DFT results

compound; space group; case; experimental value; functional; remark; result
orthorhombic YInO3; -; -; -; HSE06 hybrid DFT; -; formation energy -2.63 eV per atom
HfZr3Al2C2; P3m1, No. 156; C-site Ge (GeC) (next to 6 Zr), sublattice concentration 1/8; -; BEEF-vdW; -; density of states within about 0.4 eV of the Fermi level 0.414 states/eV per atom
1T-VSe2; P-3m1, No. 164; vanadium-site Sc (Sc(V)), sublattice concentration 1/9; -; HSE06+D3(BJ); doubtful: it includes the strain energy of another functional's geometry; substitution energy -1.96 eV
(100) HfCu4Zn4 surface; I4/mmm, No. 139; 8.4 Å thick; -; DFT (PBEsol); -; work function 4.64 eV
BaScAuS3; Cmcm; (110) surface, 11.3 Å film; -; DFT (PBEsol); -; electron affinity 3.64 eV
LaGe3; R-3m; -; -; TASK; -; density of states within about 0.4 eV of the Fermi level 0.364 states/eV per atom
(100) SrRuSi3 surface; I4mm, No. 107; 8.4 Å thick; -; DFT (PBEsol); -; density of states within about 0.2 eV of the Fermi level 0.546 states/eV per atom
Ta3B4; Immm; Fe substituting for Ta (7-fold site), 1 in 15; -; r2SCAN+rVV10; doubtful: it includes the strain energy of another functional's geometry; substitution energy 1.86 eV
(110) Sc4RhPd3 surface; P4/mmm, No. 123; 11.3 Å thick; -; HSE06 hybrid DFT; doubtful; density of states within about 0.2 eV of the Fermi level 0.492 states/eV per atom
(11-20) LaHfGe3 surface; P63/mmc, No. 194; 12.8 Å thick; -; SOGGA; doubtful: it includes the strain energy of another functional's geometry; surface energy 1.48 J/m²
Ga5Al2N7; Imm2, No. 44; N-site As (AsN) (site 4 of 4), dopant: As, 7.14%; -; r2SCAN meta-GGA; -; "lattice constant a 3.211 Å; lattice constant b 22.59 Å; lattice constant c 4.522 Å; mean distance from the doped site to its 4 nearest neighbours 2.267 Å; change in volume per atom 5.572 %"
NbWMo2Si8; I4/mmm, No. 139; neutral Mo-site vacancy (VMo), pure-element reservoirs, 24-atom supercell; -; MS2; doubtful: it includes the strain energy of another functional's geometry; formation energy 4.40 eV
B4P2AsSb; R3m, No. 160; neutral P-site vacancy (VP) (site 2 of 2), 72-atom simulation cell; -; DFT (PBEsol); doubtful: the moment doesn't fit the electron count, so bands are partly filled on this k-mesh; "net spin moment of the cell 0.760 μB; largest spin moment on one atom 0.083 μB"
SrV3O8; C2/m, No. 12; -; -; r2SCAN meta-GGA; -; calculated band gap 0.00 eV
Mo2Mn2VCo; C2/m, No. 12; -; -; SG4; -; "density of states within about 0.4 eV of the Fermi level 1.238 states/eV per atom; energy of mixing from Mo2Mn3Co and Mo2V3Co in the R-3m structure -35.98 meV/atom"
KCuSe; P63/mmc, No. 194; neutral Se-site vacancy (VSe), 24-atom simulation cell; -; r2SCAN meta-GGA; -; "mean outward shift of the defect site's first shell of neighbours 0.047 Å; largest shift of a host atom 0.047 Å"
Sr2MgZnBi4; I-4m2; (100) surface, 11.4 Å film; -; DFT-LDA; -; work function 3.77 eV
VPt3S3Se5; Cm, No. 8; 2D form, 1-layer-thick film; -; rVV10; -; formation energy -0.32 eV per atom
(110) Ir3Pt surface; P4/mmm, No. 123; 9.6 Å thick; -; DFT-LDA; -; calculated band gap 0.00 eV
Hf2S3; -; slab cut parallel to the (010) plane, roughly 11 Å in thickness, outermost S sites occupied by Se; -; vdW-DF3-opt2; -; work function 4.33 eV
ZrNbAl4; F-43m, No. 216; neutral Al-site vacancy (VAl), 24-atom simulation cell; -; optB88-vdW; -; density of states within about 0.4 eV of the Fermi level 0.331 states/eV per atom
LaY2Fe8Ni; R3m, No. 160; -; -; DFT (PBEsol); -; volume 14.7 Å³ per atom
delafossite PdCoO2; R-3m; Ru substituting for Pd, 1 in 7; -; TM; -; "density of states within about 0.4 eV of the Fermi level 0.305 states/eV per atom; spin polarisation near the Fermi level -27.37 %; net spin moment of the cell 1.351 μB"
(010) ZrSSe surface; Pnma, No. 62; 5.8 Å thick; -; PET-MAD-S 1.6 (machine-learned potential); -; surface energy 1.00 J/m²
Co5NiCu2; Pmm2, No. 25; Co-site Fe (FeCo) (next to 8 Co and 4 Cu), sublattice concentration 1/20; -; HSE06 hybrid DFT; -; "density of states within about 0.4 eV of the Fermi level 0.278 states/eV per atom; spin polarisation near the Fermi level -20.11 %; net spin moment of the cell 42.68 μB; largest spin moment on one atom 3.280 μB"
TiO2-II; Pbcn; (110) surface, 7.0 Å film; TiO2 (phase not stated): electron affinity 4.8 eV (single crystal, (110) face, derived from measured work function minus bulk Fermi level depth, UPS and conductivity); OFR2; -; electron affinity 4.28 eV
CdAl2SnO6; R3, No. 146; neutral Al-site vacancy (VAl) (site 1 of 2), 40-atom simulation cell; -; r2SCAN meta-GGA; -; "net spin moment of the cell 3 μB; largest spin moment on one atom 0.511 μB"
Ti3B2; P4/mbm, No. 127; Ti-site vanadium (12-fold site), sublattice concentration 1/18; -; MS1; doubtful: it includes the strain energy of another functional's geometry; substitution energy -0.29 eV
(100) TlInF3 surface; I4/mmm, No. 139; 6.5 Å thick; -; HSEsol; -; calculated band gap 2.91 eV
MnPtRhPd6; Cm; -; -; HSE06 hybrid DFT; "not the ground state; doubtful: it includes the strain energy of another functional's geometry"; formation energy -0.25 eV per atom
(110) thortveitite-type Sc2Ge2O7 surface; C2/m, No. 12; 5.1 Å thick; -; HSE06 hybrid DFT; -; electron affinity 2.71 eV
ZrTeSe; Cm; -; -; optB88-vdW; doubtful: it includes the strain energy of another functional's geometry; energy of mixing from ZrTe2 and ZrSe2 in the C2/m structure 26.56 meV/atom